| Compound | Symmetry | System | Method | Remark | Result |
|---|---|---|---|---|---|
| amorphous Ga-Zn-O with Ga:Zn = 5:1 | - | Ga atom (bonded to 5 O; to 6 O without the defect; 2.44 Å from the defect) at an O vacancy with one H 4.0 Å away (charge +1; as H on metal; the missing O was bonded to 3 Ga; the metals nearest to the vacant site are Ga at 1.7 Å, Ga at 2.1 Å, Ga at 2.4 Å, Ga at 3.0 Å and Ga at 3.4 Å) | r2SCAN meta-GGA | not checked against measurements; a learned potential made the glass; includes a lasting rearrangement of the glass; without the cell's charged background, about 0.2 eV higher per unit of positive charge; with the core hole its sign may differ | initial-state gallium 1s core-electron binding energy minus its mean value in the film without defects -0.36 eV; initial-state Ga 1s core-level shift (CLS) from the same atom's binding energy in the pristine structure 0.23 eV |
| bare wurtzite ZnO(10-10) | - | ordered monolayer of the thiol C12H23F3S (R-SH → RS* + H*, R = 12,12,12-trifluorododecyl, H* on a surface anion), 2.98 molecules per nm², 1 per cell | rev-vdW-DF2 | this kind of calculation missed its lab check; such changes were mostly too negative | work function shift ΔΦ on coating (vacuum-level step, excluding band bending) -0.56 eV |
| dimerized Si(100) (2×1) with a single Br chemisorbed on every dimer atom | - | one impact of a neutral 25 eV Br atom, perpendicular incidence, target point 0.1 Å from the highest Si, line 0.77 Å from Br lying 2.1 Å above the top and 0.10 Å from Si lying at the top, substrate at 0 K, depth zero at the host's highest atom and negative above it | r2SCAN molecular dynamics | one trajectory, not a mean | projectile–nearest-atom separation at 1.2 fs 4.04 angstrom; projectile–nearest-atom separation at 9.2 fs 3.42 angstrom; projectile–nearest-atom separation at 17.3 fs 2.81 angstrom; projectile–nearest-atom separation at 25.4 fs 2.22 angstrom; projectile–nearest-atom separation at 34.2 fs 1.72 angstrom; projectile–nearest-atom separation at 37.3 fs 1.67 angstrom |
| an N vacancy near the interface of Si3N4 on the polar faces of GaN | - | 2.2 Å into the amorphous Si3N4 from interface 2, the N face, (000-1), of GaN against Si3N4, at a site bonded to 3 Si | HISS | one site in one model; a metastable level in HSE06; a nearby site is lower; a lower state of another sort isn't counted; its rebonding leaves an atom further out short of a bond; not converged with the cell's size; the same calculation in HSE06 missed its lab check | Et − Ev (+3/+2), GaN 2.16 eV |
| the reaction CH3CH2I* → CH3CHI* + H* on Ir(111) precovered with 2.9 PF3 per nm² | - | 1.03 nm² cell | rev-vdW-DF2 | not checked against measurements; an adsorbed state may be short-lived | reaction energy for separately adsorbed reactants and products 0.19 eV |
| the gas-phase dissociative electron attachment e⁻ + Ru(CO)(tBu-dad) → Ru(tBu-dad)⁻ + CO | - | tBu-dad: 1,4-di-tert-butyl-1,4-diazabutadiene | r2SCAN-D4//ωB97X-D3(BJ) | not checked against measurements; a ground state's spin is unsure | 0 K thermochemical threshold energy 2.15 eV |
| bare β-Ga2O3(010) | - | surface Ga atom (bonded to 4 O; 0.7 Å below the adsorbate-free surface's top heavy atom) beside reacted AsH3 (split into AsH2 (on Ga) and H (on O)), coverage 0.73 per nm² | PBEsol ΔSCF on r2SCAN+rVV10 geometries | its lab check passed, but had no case like this; the surface is metastable, as it has a lower form; its calibration, in a metal, may not carry over; other products may be lower | Ga 2p3/2 core-level binding energy (CLBE, from the surface's pre-adsorption vacuum level, aligned to one measured peak) 1123.80 eV |
| polar orthorhombic (Pca21) Hf0.5Zr0.5O2 with Y on 9.38% of the cation sites and V on 9.38% of the cation sites | - | stress-free, one quasi-random Hf13Zr13Y3V3O64 cell, uniform polarization reversal with oxygen crossing the cation planes, through Pbcm | r2SCAN+rVV10 | the polar phase is strongly distorted | V‡ per cation site 32.77 Å³; calculated Eg (at the transition state) 2.04 eV |
| cubic W | Im3̄m, no. 229 | freestanding 1.12-nm-thick (110)-oriented thin film, 5-atomic-layer slab, ordered F adsorption on the top side at a coverage of 7 × 10¹⁴ atoms/cm², conduction along [11̄1̄] at 300 K | RPBE on rescaled r2SCAN geometries | not checked against measurements | ballistic conductance divided by width (Gb/W) 13.4 G₀/nm; ballistic Landauer conductance per cross-sectional area G/A 0.916 ×10¹⁵ S/m²; bulk-normalized ballistic conductance per area 1.06; fraction of bulk conductivity at the same constant scattering time 0.743; ballistic conductance normalized to the clean-film value in the same crystallographic direction 0.794 |
| Mg on Ga's site near the interface of amorphous HfO2 on amorphous InGa3Zn2O8 | - | 0.5 Å into the amorphous InGa3Zn2O8 from interface 2, at a site bonded to 4 O | HSE06 hybrid DFT | one site in one model | net spin magnetic moment in charge state 0 1 μ_B; nearest-neighbour distance of the Mg atom (Mg–O), q = 0 1.986 angstrom; Q(Mg) from IAO analysis, charge state 0 1.66 e; max. Hirshfeld spin per atom (O, q = 0) 0.54 μ_B |
| a Si dangling bond (backed by three C) near the interface of SiO2 on the polar faces of 4H-SiC | - | 0.8 Å into the 4H-SiC from interface 1, the Si face, (0001), of 4H-SiC against SiO2, total charge 0, reaction: Si-H → bare Si + H on a nearby anion | r2SCAN + harmonic transition-state theory | one path at one site in one model; only H's modes are counted, with one too many at the saddle; no tunnelling; the same calculation in HSE06 missed its lab check | hydrogen/deuterium rate ratio of the forward reaction at 125 °C 1.7; hydrogen/deuterium rate ratio of the forward reaction at 400 °C 1.3 |
| HfO2/SiO2 on Si0.75Ge0.25(001) strained to Si | - | Hf atom (bonded to 6 O at 1.95 to 2.49 Å; 0.8 Å into the amorphous SiO2 from the SiO2/HfO2 interface nearest the channel's lower face) in a stack | PBEsol ΔSCF on HSE06 geometries | atoms' shifts narrowly missed their lab check; one small model of the interface; the alloy is an ordered stand-in; a final state kept from drawing electrons into an empty level; the frozen core made Hf's shifts 21% too large in test molecules; includes this model's interface dipole | Hf 4f core-electron binding energy shift (ΔCEBE), with the a-HfO₂ interior average set to zero 0.46 eV; initial-state shift ΔEB of the Hf 4f level relative to its mean in the interior of the amorphous HfO₂ 0.23 eV; ΔBE(Hf 4f) from final-state screening (vs. a-HfO₂ interior average) 0.23 eV |
| Ce-doped Zn₂SnO₄ (P₄₁₂₂), 12.5% Ce_Zn, 3.1×10²¹ cm⁻³ | - | ordered array of neutral impurities, 4 nearest-neighbor O, pure host's r2SCAN lattice, spin-orbit coupling neglected | r2SCAN meta-GGA | not checked against measurements | EF − EC 1.783 eV |
| wurtzite CdSe | - | substitutional rhenium on the cadmium site | r2SCAN+rVV10 | the spin is unsure | no. of unpaired e⁻ (charge +3) 2; no. of unpaired e⁻ (charge +1) 0.0; no. of unpaired e⁻ (charge 0) 5; local magnetic moment on the Re atom in charge state +3, within its PAW sphere 1.40 μ_B; local magnetic moment on the Re atom in charge state 0, within its PAW sphere 3.70 μ_B |
| β-Si₃N₄(0001) slab capped with 6.0 NH₂/nm² and 6.0 NH/nm² | - | etch step (*N)2(*NH)SiF + HF(g) → (*N)2SiF2···*NH2 (HF adding across the Si-N back bond (to *NH); biaxially strained by -4%), periodic slab with a lateral area of 1.38 nm² | transition-state theory on HSE06-D3(BJ)//r2SCAN+rVV10 | r2SCAN+rVV10 missed its lab check on barriers; a lower path may exist | log10(k/s⁻¹) for barrier crossing from the adsorbed state at 25 °C -19.4; log10(k/s⁻¹) for barrier crossing from the adsorbed state at 250 °C -5.7; log10(k/s⁻¹) for barrier crossing from the adsorbed state at 600 °C 1.6 |
| H at an interstitial site near the interface between (0001)-oriented 4H-SiC and its Al₂O₃ overlayer | - | 5.1 Å deep on the 4H-SiC side of interface 2, C-face 4H-SiC(0001̄)/Al₂O₃, 1 C + 1 Si bonds at q = +1, 3 Si bonds at q = -1 | HSE06 hybrid DFT | one site in one model; a metastable level; this method missed its lab check | Fermi level above the amorphous Al₂O₃ VBM at which charge states 0 and -1 have equal formation energy 3.80 eV; energy from the 0/-1 transition level up to the amorphous Al₂O₃ CBM 1.64 eV |
| single Cu adatom on a pseudomorphic monolayer Cu film on Pt(111) | - | - | transition-state theory on r2SCAN+rVV10 | not checked against measurements; the program warned about an electronic state; the added element's arrangement is assumed; the prefactor is assumed, and may be tenfold off | site-exchange rate per path with a top-layer atom, 25 °C 3e+08 s⁻¹; site-exchange rate per path with a top-layer atom, 100 °C 1.8e+09 s⁻¹; site-exchange rate per path with a top-layer atom, 250 °C 1.5e+10 s⁻¹; site-exchange rate per path with a top-layer atom, 400 °C 4.6e+10 s⁻¹ |
| Si-N cleavage reaction in silicon nitride wet etching by aqueous HF₂⁻ (model cluster SiF₃-N(SiH₃)₂) | - | 1 explicit waters beyond the reactants, c(etchant) = 1 mol/L, associative | PBE0-D3(BJ)/SMD//B3LYP-D4 | this method missed its lab check; with so few waters the separated reactants lie too high, so the etchant seems too reactive | Gibbs free energy of the reactant complex relative to the separated reactants at 25 °C 41.5 kJ mol⁻¹; Gibbs energy change from the separated reactants to the first intermediate (adduct) at 25 °C -17.6 kJ mol⁻¹; ΔG(isolated reactants → TS2) at 25 °C (Si-O formation and 2 H transfers in TS2) 33.0 kJ mol⁻¹; ΔG(separated reactants → adduct Int2) at 25 °C -19.2 kJ mol⁻¹; Gibbs energy ΔG of the Si–N bond-breaking transition state TS3 at 25 °C referenced to infinitely separated reactants -18.0 kJ mol⁻¹; ΔG of the product complex vs. separated reactants (25 °C) -56.0 kJ mol⁻¹ |
| orthorhombic Ni₂Si | Pnma, no. 62 | substitutional tin on the silicon site | RPBE on r2SCAN geometries | not checked against measurements | defect formation energy of dissolved Sn, chemical potentials fixed by bulk Sn and bulk Si 1.68 eV |
| clean (110) surface of molybdenum | - | C atom (bonded to 3 H and C; one of 6 alike) of intact adsorbed Mo(NtBu)2(NMe2)2, at a coverage of 0.65/nm² | RPBE ΔSCF on r2SCAN+rVV10 geometries | its lab check passed, but had no case like this; at best metastable, as a reacted form is lower | EB(C 1s) (EF = 0, calibrated to one experimental line) 284.69 eV |
| [Cd(C₃H₄N₂)₂(H₂O)₄]2+ cation in aqueous media | - | octahedral, singlet, ligand bound by 2 ring N, protonated at ring N ×2; ligand, in any protonation state: imidazole | B3LYP-D4/C-PCM with 12 explicit outer waters | - | mean length of the bonds between Cd and the ligand's endocyclic N 2.294 angstrom; mean Cd–O(H2O) bond length 2.388 angstrom; number of hydrogen bonds donated to outer-sphere water molecules 9; H-bond count with outer waters (solute as acceptor) 1 |
| the reaction Al(CH2CHCH2)(C2H5)* → Al(CH2CHCH2)* + C2H5* on Al-terminated Ni2Al3(10-11) | - | - | rev-vdW-DF2 | the saddle has no imaginary mode on a rigid slab; the barrier may be too low, as DFT didn't follow the whole path | Al-C bond length in the transition state (breaking bond) 2.67 angstrom; net charge on the adsorbate at the saddle point (Bader partitioning) -0.70 e; ZPE difference between transition state and initial state -0.01 eV |
| regular Si-Si bond with added H and OH near the interface of SiO2 on Si0.75Ge0.25(001) strained to Si | - | z = 1.6 Å into Si₀.₇₅Ge₀.₂₅, with z = 0 at interface 1 | HSE06 hybrid DFT | one site in one model; its depth differs with its charge | net spin magnetic moment in charge state +1 1 μ_B; max. Hirshfeld spin per atom (Ge, q = +1) 0.51 μ_B |
| Cl on O's site in amorphous Ga-Zn oxide (Ga:Zn = 1:2) | - | at an O site originally bonded to Ga at 1.85 Å, Zn at 1.97 Å, Zn at 2.02 Å, Zn at 2.12 Å | r2SCAN meta-GGA | a learned potential made the glass; not checked against measurements; one site in one model | Fermi level, counted upwards from the conduction band minimum, at which the ion takes two electrons and parts into a neutral O vacancy and a distant ion (charge +1) 0.21 eV |
| precursor complex in the gas-phase ligand metathesis of WHBr₄ with BH₃ giving WH₂Br₃ and BH₂Br | - | in the doublet electronic state | PW6B95-D3(BJ)//ωB97X-D3(BJ) (ωB97X-V for some structures) | not checked against measurements; strong spin-orbit coupling is left out | relative enthalpy ΔH at 298 K (isolated reactants taken as zero) -109.3 kJ mol⁻¹ |
| alpha-quartz SiO₂ | P3₂21, no. 154 | germanium–tin defect pair (Ge(Si)–Sn(Si)), overall spin moment 1 μB when the defect charge is -1, 0 μB when it is -2 | r2SCAN meta-GGA | the same atoms are lower as another defect; this method missed its lab check | E(-/2-) - E_VBM 5.52 eV; E_CBM - E(-/2-) 1.09 eV |
| (111) face of bare rhodium | - | ordered monolayer of the phosphonic acid C4H11O3P (R-PO(OH)2 → RPO3H* + ½ H2, R = butyl) | rev-vdW-DF2 | this kind of calculation missed its lab check | SAM packing density with the lowest energy per adsorbate (3.22 vs 4.02 vs 4.6) 3.22 molecules/nm² |
| all-amorphous HfO₂-on-SiO₂ stack | - | Si atom (bonded to 4 O at 1.58 to 1.72 Å; 4.2 Å from the defect's centre; 0.9 Å into the amorphous SiO2 from the interface) at interstitial H (charge +1; 0.9 Å into the amorphous SiO2 from the interface) in a stack | r2SCAN ΔSCF on HSE06 geometries | atoms' shifts narrowly missed their lab check; one small model of the interface; the frozen core made Si's shifts 12% too large in test molecules | Si 2p CLS vs. mean BE inside defect-free a-SiO₂ -0.10 eV |
| zinc blende Si₀.₅Ge₀.₅ | - | substitutional chromium on the silicon site, an ordered alloy, charge -1, spin 3/2, about C3v symmetry, nucleus: Ge with 4 Si at 2.40 to 2.41 Å, 6.06 Å from the atom with the most spin, mean of 6 alike | r2SCAN on HSE06 geometries | may be spin-contaminated; the isotropic part lacks core polarization | isotropic hyperfine coupling A_iso of the ⁷³Ge nucleus 1.47 MHz; ⁷³Ge dipolar hyperfine constant T (A∥ = a_iso + 2T) 0.27 MHz |
| bare C54-TiSi2(001) | - | Ti atom (in C9H24N3Ti; bonded to 3 N, and to 2 Si and Ti of the surface) of reacted Ti(NEtMe)4 (split into C9H24N3Ti (on Si and Ti) and C3H8N (on Ti)), coverage 0.64 per nm² | r2SCAN on r2SCAN+rVV10 geometries | the thin slab distorts; the surface is metastable, as it has a lower form; other products may be lower | Bader charge on Ti in the ground state 1.76 e; net Bader charge of the core-ionized titanium atom, core-hole charge included 1.38 e; adsorbate Bader electron gain in the core-hole state (overstates charge transfer) 1.14 |
| SiH₃N(CH₃)₂* → SiH₂N(CH₃)₂* + H* on Ni/Si-terminated NiSi(111) with 1.9 Me-amd per nm² | - | 1.54 nm² cell, Me-amd: N,N'-dimethylacetamidinate | harmonic transition-state theory on RPBE//rev-vdW-DF2 | the layer rearranges into a higher form than its reference, and a lower one may exist; an adsorbed state may be short-lived; the search may have missed a lower arrangement of the layer; may be too fast, as any rise to the separated fragments isn't counted; the reactant is unbound in this method, so this means little | log10 of the forward rate constant in s⁻¹ at 200 °C 10.2; log10 of the forward rate constant in s⁻¹ at 300 °C 10.7; log10 of the forward rate constant in s⁻¹ at 400 °C 11.1 |
| Co/Au(111) (single adatom, B step, triangular microfacet) | - | - | transition-state theory on r2SCAN+rVV10 | this method missed its lab check on barriers | hopping rate per path along the step edge, at its foot, at 25 °C 4.2e+06 s⁻¹; hopping rate per path along the step edge, at its foot, at 100 °C 6.1e+07 s⁻¹; hopping rate per path along the step edge, at its foot, at 250 °C 1.3e+09 s⁻¹; hopping rate per path along the step edge, at its foot, at 400 °C 7.1e+09 s⁻¹ |